{"formula": "SnLaO", "sg": "P4/nmm, No. 129", "case": "(1 0 0) facet", "xc": "r2SCAN+rVV10", "work function φ [eV]": 2.57}
{"formula": "Cd₅Au₃Rb", "sg": "Cmcm, No. 63", "case": "(1 0 0) facet", "xc": "r2SCAN", "work function φ [eV]": 3.75}
{"formula": "Fe₂HoSi₂", "sg": "I4/mmm, No. 139", "case": "(1 1 6) facet", "xc": "r2SCAN", "work function φ [eV]": 4.06}
{"formula": "dizirconium silicide", "sg": "I4/mcm, No. 140", "case": "(3 1 2) facet", "xc": "r2SCAN+rVV10", "work function φ [eV]": 3.77}
{"formula": "Ir₈Fe₃", "sg": "C2/m, No. 12", "case": "(1 1 3) facet", "xc": "r2SCAN", "work function φ [eV]": 5.22}
{"formula": "Pd₁₃Ge₂", "sg": "P-1, No. 2", "case": "(1 3 1) facet", "xc": "r2SCAN+rVV10", "work function φ [eV]": 5.05}
{"formula": "PbNi₆Y₁₂", "sg": "Im-3, No. 204", "case": "(2 1 1) facet", "xc": "r2SCAN", "work function φ [eV]": 3.05}
{"formula": "Tc₂MoHf", "sg": "Fm-3m, No. 225", "case": "(1 1 0) facet", "xc": "r2SCAN", "work function φ [eV]": 4.47}
{"formula": "Zn₂PdCa₂", "sg": "Immm, No. 71", "case": "(0 1 1) facet", "xc": "r2SCAN", "work function φ [eV]": 2.73}
{"formula": "Ba3LaAu4", "sg": "P4/mmm", "case": "(110) surface", "xc": "r2SCAN", "work function φ [eV]": 2.39}
{"formula": "EuGe2-type calcium disilicide", "case": "(10-11) facet", "xc": "r2SCAN", "work function φ [eV]": 3.58}
{"formula": "PbTe₂", "sg": "I4/mcm, No. 140", "case": "(1 1 1) facet", "xc": "r2SCAN+rVV10", "work function φ [eV]": 4.92}